1. adsorbate-free Ge(001)-(2×1), reaction Sb(CH3)3(g) → Sb(CH3)2* + CH3* (dissociative adsorption; the two halves go to facing atoms of two dimer rows) at whichever two nearby dimer atoms give the lowest path (bare Ge and bare Ge), 2.56 nm² surface cell: transition-state theory on rev-vdW-DF2//r2SCAN+rVV10 (remark: r2SCAN+rVV10 missed its lab check on barriers) log10 of the rate constant of crossing the barrier in s⁻¹ (from the adsorbed state, 300 °C) 3.6, log10 of the rate constant of crossing the barrier in s⁻¹ (from the adsorbed state, 400 °C) 4.9, log10 of the rate constant of crossing the barrier in s⁻¹ (from the adsorbed state, 500 °C) 5.8
2. amorphous SiO₂ surface with an OH density of 4.1 nm⁻², etch step (*O)3SiF + HF(g) → (*O)2SiF2 + *OH (HF breaking the Si-O back bond), initial Si site coordination: 1 F at 1.58 Å + 3 O at 1.60/1.61/1.63 Å, A_cell = 1.45 nm²: transition-state theory on HSE06-D3(BJ)//r2SCAN+rVV10 (remark: r2SCAN+rVV10 missed its lab check on barriers; one patch of a glass that a learned potential made; one site of one small amorphous model; the reference surface relaxed to a lower form; the surface is metastable, as it has a lower form) log10 of the rate constant of crossing the barrier in s⁻¹ (from the adsorbed state, 25 °C) -10.4, log10 of the rate constant of crossing the barrier in s⁻¹ (from the adsorbed state, 250 °C) -0.5, log10 of the rate constant of crossing the barrier in s⁻¹ (from the adsorbed state, 600 °C) 4.8
3. β-Si3N4(0001) with 6.0 OH and 6.0 NH per nm², reaction O-H* + InMe3 → O-InMe2* + CH4 (first ligand exchange), 1.50 nm² cell: transition-state theory on HSE06-D3(BJ)//r2SCAN+rVV10 with a CCSD(T) cluster correction (remark: r2SCAN+rVV10 missed its lab check on barriers) log10 of the rate constant of crossing the barrier in s⁻¹ (from the adsorbed state, 300 °C) 7.3, log10 of the rate constant of crossing the barrier in s⁻¹ (from the adsorbed state, 400 °C) 8.2